First-principles data

Formula; Space group; System; Theory; Remark; Result
LiBe2BO4; Pnma; -; DFT (r2SCAN); -; calculated band gap 8.3 eV
hexagonal TlPt; P6/mmm, no. 191; (0001) surface plane; r²SCAN+rVV10; -; work function 3.9 eV
orthorhombic Al₇Ga₃Co₂Zr₂; Cmm2, no. 35; (1 0 0) surface plane, nonmagnetic calculation; DFT (r2SCAN); -; surface energy 1.6 J/m²
InGaF6; R-3; -; r²SCAN+rVV10; -; "density-of-states mass of the electrons 0.51 mₑ; density-of-states mass of the holes 12.29 mₑ; electron mass in the lightest direction 0.48 mₑ; electron mass in the heaviest direction 0.53 mₑ; distance from the electrons' edge to the other spin's 0.00 eV; holes' least distance to the next band, among the states near their edge 0.00 eV"
cubic In₄ZnCdSe₄S₄; F4̄3m, no. 216; -; DFT (r2SCAN); -; "shear modulus 25 GPa; Young's modulus 66 GPa"
triclinic OsTi₇Ga₈O₂₈; P1, no. 1; -; DFT (r2SCAN); the magnetic order is undecided; net moment 0.0 μB per atom
tetragonal GaKGe; P4/nmm, no. 129; -; r²SCAN+rVV10; -; "shear modulus 17 GPa; Young's modulus 42 GPa"
hexagonal In₂Ni₃Sb; P6/mmm, no. 191; -; DFT (r2SCAN); -; bulk modulus 118 GPa